With r2SCAN, we obtain for Ca2PdSn (Amm2) a Ca-3d N(EF) per eV per Ca atom of 0.38, a Pd-4d N(EF) per eV per Pd atom of 0.17, a Sn-5s N(EF) per eV per Sn atom of 0.030 and a Sn-5p N(EF) per eV per Sn atom of 0.62. Calculations on Sn3Bi2Sb6 (R-3m) with r²SCAN+rVV10 yield a Sn-5s N(EF) per eV per Sn atom of 0.040, a Sn-5p N(EF) per eV per Sn atom of 0.23, a Bi-6s N(EF) per eV per Bi atom of 0.017, a Bi-6p N(EF) per eV per Bi atom of 0.14, a Sb-5s N(EF) per eV per Sb atom of 0.025 and a Sb-5p N(EF) per eV per Sb atom of 0.13. With r²SCAN+rVV10, we obtain for Ag2SnTe3 (Fdd2) an Ag-4d N(EF) per eV per Ag atom of 0.003, a Sn-5s N(EF) per eV per Sn atom of 0.00, a Sn-5p N(EF) per eV per Sn atom of 0.001, a Te-5s N(EF) per eV per Te atom of 0.00 and a Te-5p N(EF) per eV per Te atom of 0.008. With r2SCAN, we obtain for ZnTi2Se4 (Fd-3m) a Zn-3d N(EF) per eV per Zn atom of 0.006, a Ti-3d N(EF) per eV per Ti atom of 1.27 and a Se-4p N(EF) per eV per Se atom of 0.10. Calculations on Ca2Ir2Si2B (C2/m) with r2SCAN yield a Ca-3d N(EF) per eV per Ca atom of 0.20, an Ir-5d N(EF) per eV per Ir atom of 0.20, a Si-3p N(EF) per eV per Si atom of 0.14 and a B-2p N(EF) per eV per B atom of 0.14. With r2SCAN, we obtain for La3IrC4 (C2/m) a La-5d N(EF) per eV per La atom of 0.32, a La-4f N(EF) per eV per La atom of 0.047, an Ir-5d N(EF) per eV per Ir atom of 0.084 and a C-2p N(EF) per eV per C atom of 0.065. With r2SCAN, we obtain for Ba3YAl8 (R3m) a Ba-5d N(EF) per eV per Ba atom of 0.42, an Y-4d N(EF) per eV per Y atom of 0.65 and an Al-3p N(EF) per eV per Al atom of 0.28. Calculations on Ag2Ga3Al6 (R-3m) with r2SCAN yield an Ag-4d N(EF) per eV per Ag atom of 0.056, a Ga-4s N(EF) per eV per Ga atom of 0.12, a Ga-4p N(EF) per eV per Ga atom of 0.29 and an Al-3p N(EF) per eV per Al atom of 0.24. With r2SCAN, we obtain for Zr5NiRu4 (P4/mmm) a Zr-4d N(EF) per eV per Zr atom of 0.32, a Ni-3d N(EF) per eV per Ni atom of 0.30 and a Ru-4d N(EF) per eV per Ru atom of 0.18. With r2SCAN, we obtain for Hf2Zn2Ga (Cmmm) a Hf-5d N(EF) per eV per Hf atom of 0.73, a Zn-3d N(EF) per eV per Zn atom of 0.018, a Ga-4s N(EF) per eV per Ga atom of 0.009 and a Ga-4p N(EF) per eV per Ga atom of 0.16. Calculations on Ba8SrAu6 (R-3) with r²SCAN+rVV10 yield a Ba-5d N(EF) per eV per Ba atom of 0.62, a Sr-4d N(EF) per eV per Sr atom of 0.31 and an Au-5d N(EF) per eV per Au atom of 0.019. With r2SCAN, we obtain for ScTa5C5 (C2/m) a Sc-3d N(EF) per eV per Sc atom of 0.14, a Ta-5d N(EF) per eV per Ta atom of 0.43 and a C-2p N(EF) per eV per C atom of 0.12. Calculations on ZrVNi (Amm2) with r2SCAN yield a Zr-4d N(EF) per eV per Zr atom of 0.89, a V-3d N(EF) per eV per V atom of 1.13 and a Ni-3d N(EF) per eV per Ni atom of 0.61. Calculations on BaRhCu2 (R3m) with r2SCAN yield a Ba-5d N(EF) per eV per Ba atom of 0.27, a Rh-4d N(EF) per eV per Rh atom of 0.69 and a Cu-3d N(EF) per eV per Cu atom of 0.15. Calculations on Sc2Pd2Si3 (Cmcm) with r2SCAN yield a Sc-3d N(EF) per eV per Sc atom of 0.72, a Pd-4d N(EF) per eV per Pd atom of 0.32 and a Si-3p N(EF) per eV per Si atom of 0.32. With r²SCAN+U, we obtain for Mg14CoCrO16 (Pmmm) a Co-3d N(EF) per eV per Co atom of 1.17, a Cr-3d N(EF) per eV per Cr atom of 0.23 and an O-2p N(EF) per eV per O atom of 0.009. With r2SCAN, we obtain for CaY (R-3m) a Ca-3d N(EF) per eV per Ca atom of 0.54 and an Y-4d N(EF) per eV per Y atom of 0.85. Calculations on Mn5Si2 (P4_12_12) with r2SCAN yield a Mn-3d N(EF) per eV per Mn atom of 0.69 and a Si-3p N(EF) per eV per Si atom of 0.21. Calculations on Au2ZnAl6 (Immm) with r2SCAN yield an Au-5d N(EF) per eV per Au atom of 0.039, a Zn-3d N(EF) per eV per Zn atom of 0.010 and an Al-3p N(EF) per eV per Al atom of 0.27. Calculations on Mg7Au2Sn (I4/mmm) with r2SCAN yield an Au-5d N(EF) per eV per Au atom of 0.027, a Sn-5s N(EF) per eV per Sn atom of 0.046 and a Sn-5p N(EF) per eV per Sn atom of 0.38. Calculations on Sn3Se4 (R-3m) with r²SCAN+rVV10 yield a Sn-5s N(EF) per eV per Sn atom of 0.23, a Sn-5p N(EF) per eV per Sn atom of 0.099 and a Se-4p N(EF) per eV per Se atom of 0.35. Calculations on Y7Ni3 (P6_3mc) with r2SCAN yield an Y-4d N(EF) per eV per Y atom of 1.26 and a Ni-3d N(EF) per eV per Ni atom of 0.41. With r2SCAN, we obtain for CaTcIrSi2 (I-4m2) a Ca-3d N(EF) per eV per Ca atom of 0.15, a Tc-4d N(EF) per eV per Tc atom of 0.67, an Ir-5d N(EF) per eV per Ir atom of 0.26 and a Si-3p N(EF) per eV per Si atom of 0.14. With r2SCAN, we obtain for Pt4SnSb3 (Pmm2) a Pt-5d N(EF) per eV per Pt atom of 0.27, a Sn-5s N(EF) per eV per Sn atom of 0.12, a Sn-5p N(EF) per eV per Sn atom of 0.26, a Sb-5s N(EF) per eV per Sb atom of 0.075 and a Sb-5p N(EF) per eV per Sb atom of 0.36. Calculations on Ag3Te (Pm-3m) with r2SCAN yield an Ag-4d N(EF) per eV per Ag atom of 0.029, a Te-5s N(EF) per eV per Te atom of 0.040 and a Te-5p N(EF) per eV per Te atom of 0.30. With r2SCAN, we obtain for Sc2NiSn (P2_1/m) a Sc-3d N(EF) per eV per Sc atom of 0.43, a Ni-3d N(EF) per eV per Ni atom of 0.23, a Sn-5s N(EF) per eV per Sn atom of 0.009 and a Sn-5p N(EF) per eV per Sn atom of 0.13. With r2SCAN, we obtain for SrYS2 (R-3m) a Sr-4d N(EF) per eV per Sr atom of 0.34, an Y-4d N(EF) per eV per Y atom of 0.86 and a S-3p N(EF) per eV per S atom of 0.058. Calculations on Sr2ZrNbO6 (Fm-3m) with r2SCAN yield a Sr-4d N(EF) per eV per Sr atom of 0.057, a Zr-4d N(EF) per eV per Zr atom of 0.58, a Nb-4d N(EF) per eV per Nb atom of 1.26 and an O-2p N(EF) per eV per O atom of 0.034. Calculations on Mo2IrB2 (P4/mbm) with r2SCAN yield a Mo-4d N(EF) per eV per Mo atom of 0.67, an Ir-5d N(EF) per eV per Ir atom of 0.35 and a B-2p N(EF) per eV per B atom of 0.047. Calculations on Co4In (I4/m) with r2SCAN yield a Co-3d N(EF) per eV per Co atom of 0.75, an In-5s N(EF) per eV per In atom of 0.053 and an In-5p N(EF) per eV per In atom of 0.24. Calculations on Hf4AuAl3 (Pmm2) with r2SCAN yield a Hf-5d N(EF) per eV per Hf atom of 1.03, an Au-5d N(EF) per eV per Au atom of 0.14 and an Al-3p N(EF) per eV per Al atom of 0.22. With r2SCAN, we obtain for V2Ni5Rh2 (P-1) a V-3d N(EF) per eV per V atom of 1.08, a Ni-3d N(EF) per eV per Ni atom of 0.81 and a Rh-4d N(EF) per eV per Rh atom of 0.62.